First-principles data

## IrRhSr6 (C2/m)
r²SCAN+rVV10 results
average volume per atom: 41 A^3/atom

## AsLiO2 (P2_1/c)
r²SCAN+rVV10 results
average volume per atom: 13 A^3/atom

## Ag3Ba4In (Pmm2)
r²SCAN results
average volume per atom: 38 A^3/atom

## Ca6Zn2N (Fm-3m)
r²SCAN results
average volume per atom: 27 A^3/atom

## CNiSc (P4_2/mmc)
r²SCAN results
average volume per atom: 13 A^3/atom

## Al2CrCl8 (Pca21)
r²SCAN+U+rVV10 results
average volume per atom: 26 A^3/atom

## MgRh3In3 (R-3m)
r²SCAN results
average volume per atom: 18 A^3/atom

## Co6PbY12 (Im-3)
r²SCAN results
average volume per atom: 24 A^3/atom